{"compound": "substrate-free Hf0.5Zr0.5O2 film 5 cation layers thick, cut parallel to the (010) plane of the antipolar Pbca crystal", "system": "indexed on a 10.0 × 5.2 × 5.1 Å cell, Hf and Zr in alternate planes, bare", "method": "PBEsol on r2SCAN+rVV10 geometries", "remark": "not checked against measurements; it may have no barrier to the lower form; only metastable", "surface formation energy (mean of both faces) [J m-2]": 1.7, "relative energy ΔE referenced to monoclinic P21/c bulk [meV per cation]": 577.4, "absolute vacuum-level difference between the two surfaces [eV]": 0.80}
{"compound": "Co (cobalt)", "space_group": "#194", "system": "(10-10) surface, unreconstructed, terrace ending in a close pair of planes", "method": "LDA on rescaled PBEsol geometries", "remark": "not checked against measurements", "surface formation energy [J m-2]": 2.9, "experimental value": "Co (phase not stated): mean surface energy = 2.282 J/m² (high temperature, printed temperature unit doubtful)"}